[r²SCAN] ScBiO4 (P2/c, monoclinic) (remark: without LO-TO splitting): highest-frequency Γ mode without LO–TO splitting = 674 cm^-1
[r²SCAN+rVV10] Bi2Ge2S5 (P-3m1, trigonal): V/N = 23 Å³ per atom